| formula | symmetry | theory | Wulff shape elongation | flatness of the minimum-surface-energy crystal shape | proportion of the equilibrium particle surface occupied by the dominant facet type [%] | average surface energy of the equilibrium crystal shape [J/m^2] | formation energy of a 5 nm nanoparticle [eV atom⁻¹] | equilibrium crystal shape (ECS) sphericity Ψ |
|---|---|---|---|---|---|---|---|---|
| Y6BiSe4 | Cmcm, No. 63 | r2SCAN+rVV10 | 1.14 | 1.026 | 55 | 0.87 | -1.508 | 0.88 |
| Hf2TiN2 | C2/m, No. 12 | r²SCAN | 1.11 | 1.004 | 32 | 1.92 | -1.393 | 0.85 |